Computed values

According to ωB97M-V//ωB97X-D3(BJ), the gas-phase dissociative ionization e⁻ + SbCl2(OSiMe3) → SbCl2 + OSiMe3⁺ (rearranged) + 2 e⁻ (remark: not checked against measurements) has a thermodynamic energy threshold E_thr at 0 K of 9.78 eV.
According to LAK with a full core hole on r2SCAN geometries, an O atom (neighbours Ga at 1.83 Å (which has 4 O), Zn at 1.88 Å (4 O), Zn at 1.92 Å (4 O); 3.75 Å from the defect) at an O vacancy (charge +2; the missing O was bonded to 1 Ga and 2 Zn; nearest metals Zn at 2.4 Å, Ga at 2.4 Å, Zn at 3.0 Å, Zn at 3.2 Å and Zn at 3.5 Å) in amorphous oxide of Ga and Zn in the atomic ratio 1:2 (remark: such values missed their lab check; a learned potential made the glass) has a change in oxygen K-edge X-ray absorption onset energy from that of the same atom without the defect of -0.55 eV and an O K-edge absorption centroid shift relative to the same atom without the defect of 0.13 eV.
At the r2SCAN+rVV10 level, a short-circuited NiAl(001)/Zn0.67Mg0.33O(0001)/NiAl(001) capacitor with a wurtzite film and Al-terminated electrodes (8 cation monolayers, ordered supercell with zigzag chains of the less abundant cation, CsCl-type NiAl strained to match the film in-plane, single-domain) (remark: not checked against measurements; an interface reacted) shows an out-of-plane strain ε33 at the film's midplane (reference: bulk at the same in-plane lattice) of 0.2 %.
At the rev-vdW-DF2//r2SCAN+rVV10 level, OH adsorbed on GaAs(110), with one OH on each top Ga and one H on each top As (intact molecule, surface coverage 0.74 nm^-2) (remark: not checked against measurements; the surface is metastable, as it has a lower form; at best metastable, as a reacted form is lower in r2SCAN+rVV10; a bond of the surface opens) shows an adsorption energy E_ads (negative = exothermic) of -1.95 eV.
According to binary-encounter-Bethe (BEB) theory on G0W0 levels//ωB97X-D3(BJ), gaseous AsOBr (name: bromooxoarsenic) (remark: not checked against measurements) has a σ_ion (total, electron impact, 100 eV) of 8.85 Å², a σ_ion (total, electron impact, 200 eV) of 6.88 Å², a σ_ion (total, electron impact, 500 eV) of 3.97 Å² and a σ_ion (total, electron impact, 1000 eV) of 2.38 Å².
According to DD-PBE0 on HSE06 geometries, a pair made of a Hf substitutional on Y and interstitial O in bixbyite yttrium oxide (charge 0, spin 1/2, on the Y site with 6 O at a mean 2.28 Å, about C1 symmetry, nucleus: Y with 7 O at 2.24 to 2.49 Å, 2.29 Å from the atom with the most spin) (remark: this charge is never the stable one) has a net spin within the atom's Voronoi cell of -0.007 electrons.
According to r2SCAN with semicore states, an O atom (bonded to 3 Ga at 1.81 to 1.97 Å) in amorphous In-Ga-Zn-O (In:Ga:Zn = 1:4:1) (quenched sample no. 3, free of defects) (remark: such values missed their lab check; a learned potential made the glass) has a ¹⁷O QCC (C_Q) of 3.63 MHz.
According to HSE06 on r2SCAN geometries, a Zn atom (bonded to 4 O; 3.45 Å from the defect) at interstitial H (charge -1; as a hydroxyl; nearest metals Zn at 2.3 Å, Zn at 2.4 Å, Zn at 2.5 Å, Zn at 2.5 Å and Zn at 2.5 Å) in amorphous oxide of In and Zn in the atomic ratio 1:3 (remark: such values missed their lab check; a learned potential made the glass; it may ionize in a larger cell; metals trap two of the electrons, and in HSE06 such forms are almost never as stable as charge +1) has a ⁶⁷Zn quadrupole coupling constant (C_Q) of 17.8 MHz.
According to GGA-PBEsol, adsorbed atomic N on the (111) surface of Rh (Fm-3m) (unreconstructed, with the B step (close-packed, with a triangular microfacet), on the vicinal (332) surface with terraces 12.3 Å wide, one N per 8.0 Å of step, with N at the step, bonded to 2 Rh of the step's edge) (remark: not checked against measurements; on a coarse k-mesh; may be a saddle) has a relative energy (lowest-energy step site set to zero) of 0.14 eV.
According to rev-vdW-DF2, one S atom replacing an Ti atom in the topmost plane of the C54-TiSi2(131) surface terminated by both Si and Ti (lattice parameters a < b < c, S moves off the lattice site on relaxation) (remark: metastable, as the impurity lies lower away from the site) has a Δz of S from the topmost clean-surface atoms (positive outward) of 0.99 Å, an off-center displacement of S of 1.71 Å, a r(S–nearest Si) of 2.15 Å, a r(S–nearest Ti) of 2.43 Å, a net Bader charge of S of -1.01 e and a largest shift in a host atom's position of 0.31 Å.
At the r2SCAN+rVV10//rev-vdW-DF2 level, the reaction SiH3N(CH3)2* → N(CH3)2* + SiH3* on Si-terminated PtSi(011) (axes b < a < c) precovered with 3.8 CH3 per nm² (lateral cell area: 1.58 nm²) (remark: the same calculation in rev-vdW-DF2 missed its lab check on clean surfaces' barriers) shows a barrier height from the adsorbed reactant to the transition state of 0.38 eV and a TS energy shift, covered minus clean surface, gas-referenced of 0.28 eV.
According to HSE06 on r2SCAN geometries, an O atom (bonded to 2 In and 1 Ga; 3.28 Å from the defect) at interstitial H (charge -1; as a hydroxyl; nearest metals Ga at 2.3 Å, Ga at 2.3 Å, Ga at 2.7 Å, In at 2.8 Å and In at 2.9 Å) in amorphous In-Ga-Zn-O (In:Ga:Zn = 2:3:1) (remark: such values missed their lab check; a learned potential made the glass; metals trap two of the electrons, and in HSE06 such forms are almost never as stable as charge +1) has a ¹⁷O QCC (C_Q) of 5.55 MHz.
At the r2SCAN+rVV10 on r2SCAN geometries level, interstitial Rh in amorphous GeS2 (most stable site in each amorphous cell, cell-averaged) (remark: not checked against measurements; a learned potential made the glass; the guest binds to a flaw of the glass in some cells) shows a transition level ε(0/+1) measured from the VBM of 0.64 eV and a transition level ε(-1/0) measured from the VBM of 0.70 eV.
According to r2SCAN molecular dynamics, one impact of a neutral 15 eV Ar atom on initially clean Cu(111) carrying 9.1 Cl per square nanometre (incident along the normal, aimed at a point 0.1 Å from the highest atom, which is Cl, on a line that passes 0.11 Å from Cl 1.6 Å above the top and 1.10 Å from Cu 0.4 Å below the top, slab at 0 K, depths below the host's highest atom, negative above it) (remark: one trajectory, not a mean) has a nearest-neighbor distance of the projectile at t = 1.3 fs of 3.70 Å, a nearest-neighbor distance of the projectile at t = 8.9 fs of 3.05 Å, a nearest-neighbor distance of the projectile at t = 16.7 fs of 2.41 Å, a nearest-neighbor distance of the projectile at t = 25.1 fs of 1.87 Å, a nearest-neighbor distance of the projectile at t = 29.5 fs of 1.76 Å and a nearest-neighbor distance of the projectile at t = 58.3 fs of 2.65 Å.
According to r²SCAN, an O atom (bonded to 3 Ga; 2.71 Å from the defect) at an O vacancy with one H 2.4 Å away (charge -1; as H on metal; the missing O was bonded to 2 Ga and 1 Zn; the metals nearest to the vacant site are Ga at 1.5 Å, Zn at 1.7 Å, Ga at 2.1 Å, Ga at 2.6 Å and Ga at 2.9 Å) in amorphous oxide of Ga and Zn in the atomic ratio 5:1 (remark: not checked against measurements; a learned potential made the glass; metals trap two of the electrons; without the cell's charged background, about 0.2 eV higher per unit of positive charge; with the core hole its sign may differ) has an O 1s binding energy shift in the initial-state approximation, relative to the O mean in the pristine film of 0.72 eV and an initial-state contribution to the O 1s binding energy shift, referenced to the same atom with no defect present of 0.41 eV.
According to r2SCAN+rVV10 on r2SCAN geometries, interstitial Co in amorphous ZrSiO4 (charge state +2, EF at midgap, averaged over the lowest-energy site of each cell) (remark: not checked against measurements; a learned potential made the glass) has a solution energy relative to bulk Co of 0.07 eV and a dissolution energy with respect to a free Co atom of -4.83 eV.
At the r2SCAN ΔSCF on r2SCAN+rVV10 geometries level, a C atom (bonded to 2 H and 2 C; one of 2 alike) of intact adsorbed butanal on hydroxylated anatase TiO2(001), with 4.7 terminal OH per nm² (coverage 0.78 per nm²) (remark: the real surface's full reconstruction is left out; at best metastable, as a reacted form is lower; a bond of the surface opens) shows an EB(C 1s) (adsorbate-free surface E_vac = 0, calibrated to one experimental line) of 290.61 eV.
According to RPBE on r2SCAN geometries, Mg migration by the vacancy mechanism in TiSi (Pnma) (on Si's site, paired with a vacancy of Si, axes b < c < a) (remark: not checked against measurements; an upper bound; activation energies built on it missed their lab check) has an Em along [010] of 2.76 eV, an Em (3D), upper bound of 2.86 eV and a maximum saddle-point energy of the dopant-moving jumps, with the lowest dopant–vacancy pair as zero of 2.12 eV.
According to r2SCAN+rVV10 on rev-vdW-DF2 geometries, an ordered monolayer of the phosphonic acid C18H39O3P (R-PO(OH)2 → RPO3H* + ½ H2, R = octadecyl) on bare NiAl(110) surface (molecular coverage 4.33 nm⁻², 1 per periodic cell) (remark: this kind of calculation missed its lab check; such changes were mostly too negative) has a change in work function after coating (Δφ) of -2.02 eV.
At the optB88-vdW//rev-vdW-DF2 level, the reaction MoO2Cl2* → MoOCl2* + O* on Si-terminated Mo3Si(110) precovered with 5.9 I per nm² (1.35 nm² cell) (remark: the same calculation in rev-vdW-DF2 missed its lab check on clean surfaces' barriers; the barrier may be far too high, as the path may not begin at the reactant's lowest pose; the saddle has no imaginary mode on a rigid slab; the layer rearranges into a higher form than its reference, and a lower one may exist) shows a barrier height from the adsorbed reactant to the transition state of 0.74 eV and a saddle-point energy with respect to the gaseous reactant of 0.00 eV.
At the r2SCAN ΔSCF level, a Ga atom (neighbours O at 1.82, 1.88 and 1.94 Å; H at 1.60 Å; nearest metal Zn at 3.15 Å; 1.6 Å from the defect) at an O vacancy holding one H (charge +1; as H on metal; the missing O was bonded to 1 In, 1 Ga and 1 Zn; nearest metals Ga at 1.8 Å, Zn at 2.3 Å, In at 2.6 Å, Ga at 3.2 Å and Zn at 3.3 Å) in amorphous In-Ga-Zn oxide (In:Ga:Zn = 1:2:1) (remark: not checked against measurements; a learned potential made the glass; without the cell's charged background, about 0.2 eV higher per unit of positive charge) shows a Ga 2p chemical shift in binding energy, referenced to the average of all Ga sites in the defect-free film of 0.22 eV.
At the r2SCAN+rVV10 level, the polar Pca2₁ phase of HfO2 with 6.25 cat.% Sr and 12.5 cat.% Nb (no applied stress, random alloy modelled by one Hf26Nb4Sr2O64 SQS, single-domain, axis convention: 1 the longest axis, 3 parallel to P on the fluorite-referenced branch) (remark: not checked against measurements) shows an elastic constant C44 of 85 GPa, an elastic constant C55 of 78 GPa and an elastic constant C66 of 116 GPa.
According to ωB97M-V//ωB97X-D3(BJ), Cr(CO)4(N2)⁺ formation via neutral loss of CO from Cr(CO)5(N2)⁺ in the gas phase (remark: not checked against measurements; far from the other functionals; the double hybrid and the other functionals disagree; a ground state's spin is unsure) has a dissociation energy (T = 0 K) of 1.02 eV.
At the G0W0@ωB97X-D3(BJ)//ωB97X-D3(BJ) level, gaseous MoCl5(NCO) (name: pentachloro(isocyanato)molybdenum) (remark: not checked against measurements) shows an electron binding energy of occupied level 19, numbered downward from the highest with degenerate levels taken together of 29.4 eV and an electron binding energy of occupied level 20, numbered downward from the highest with degenerate levels taken together of 35.2 eV.
According to binary-encounter-Bethe (BEB) theory on G0W0 levels//ωB97X-D3(BJ), gaseous SeOF4 (name: tetrafluorooxoselenium) (remark: not checked against measurements) has an E(σ_max) for electron-impact ionization of 114 eV.
According to G0W0@ωB97X-D3(BJ)//ωB97X-D3(BJ), gaseous GaCl2(dmae) (name: dichloro(2-dimethylaminoethoxo)gallium) (remark: not checked against measurements) has an electron binding energy of occupied level 2, numbered downward from the highest with degenerate levels taken together of 10.7 eV, an electron binding energy of occupied level 3, numbered downward from the highest with degenerate levels taken together of 11.1 eV, an electron binding energy of occupied level 4, numbered downward from the highest with degenerate levels taken together of 11.2 eV, an electron binding energy of occupied level 5, numbered downward from the highest with degenerate levels taken together of 11.6 eV, an electron binding energy of occupied level 6, numbered downward from the highest with degenerate levels taken together of 12.0 eV and an electron binding energy of occupied level 7, numbered downward from the highest with degenerate levels taken together of 12.4 eV.
According to r²SCAN, an In atom (bonded to 4 O; 3.92 Å from the defect) at interstitial H (charge +1; as a hydroxyl; nearest metals Zn at 2.5 Å, In at 2.6 Å, In at 2.7 Å, Zn at 2.9 Å and In at 3.1 Å) in amorphous In-Ga-Zn-O (In:Ga:Zn = 2:1:2) (remark: not checked against measurements; a learned potential made the glass; without the cell's charged background, about 0.2 eV higher per unit of positive charge; with the core hole its sign may differ) has an In 1s binding energy shift in the initial-state approximation, relative to the In mean in the pristine film of 0.08 eV and an initial-state contribution to the In 1s binding energy shift, referenced to the same atom with no defect present of -0.08 eV.
At the PBEsol + non-self-consistent spin-orbit coupling on rescaled r2SCAN geometries level, an unsupported 1.88-nm-thick nanosheet with (001) faces, made of orthorhombic iridium monosilicide (IrSi) (Pnma, #62) (atomic layers: 24, termination: Si on Ir (both surfaces), as-cut outer layer spacing: 0.89 Å) shows a density of states at the Fermi level of 0.433 states/(eV atom).
At the harmonic transition-state theory on rev-vdW-DF2 level, the reaction Si3H8* → SiH3SiH2* + SiH3* on Si-terminated CoSi2(111) precovered with 3.4 (EtCp) per nm² (lateral cell area: 1.49 nm²) (remark: this method missed its lab check on clean surfaces' barriers; the layer has a lower arrangement that the search missed; only an estimate, as no saddle converged) shows a log10(kf/s⁻¹) at 200 °C of -18.5, a log10(kf/s⁻¹) at 300 °C of -12.8, a log10(kf/s⁻¹) at 400 °C of -8.9 and a log10(sr) at 300 °C, with sr the reactive sticking coefficient without blocking by the layer of -25.7.
According to RPBE, a single Mg adatom at an A step (with a square microfacet) of Co(0001) (remark: the program warned about an electronic state) has a nearest-neighbor Co distance at the step foot of 2.60 Å, a Bader net atomic charge at the bottom of the step of 1.24 e and an unsigned Hirshfeld atomic spin moment at the foot of the step of 0.11 μB.
According to r²SCAN, tetragonal niobium trialuminide (NbAl3) (I4/mmm, #139) (D0₂₂, isotropic in-plane tension of (110), free to relax along the normal) (remark: past the first instability in r2SCAN) has a minimum acoustic tensor eigenvalue ρv² under 14% biaxial strain of 26.1 GPa.
According to optB88-vdW on rev-vdW-DF2 geometries, an ordered monolayer of the thiol C11H25NS (R-SH → RS* + ½ H2, R = 11-aminoundecyl) on clean silver (111) surface (remark: this kind of calculation missed its lab check; without the metal adatoms that real thiolates bind) has a SAM packing density with the lowest energy per adsorbate (3.97 vs 4.63 vs 5.56) of 4.63 molecules/nm².